Calculations on W₂RuCu (space group #139) with GGA-PBEsol yield a phonon-limited resistivity at 300 K of 46 μΩ cm.
With r²SCAN, we obtain for KTaO₃ (potassium metatantalate) (space group #221) (-3.6% biaxial strain in the (001) plane) a density of 7.401 g/cm³, a mean distance to the nearest neighbour of 2.106 Å, a shortest distance from K to its first shell of neighbours of 2.724 Å, a longest distance from K to its first shell of neighbours of 2.796 Å and a strain normal to the (001) plane of 1.423 %. When unstrained KTaO3 (cubic, Pm-3m) is measured, the density is 7.015 g/cm³ (single crystal).
Calculations on AlB2-type hafnium diboride (at 2.5 GPa) with GGA-PBEsol yield a change in volume of -0.935 %.
With WC, we obtain for Li₂AgSn (space group #216) a calculated band gap of 0.0 eV.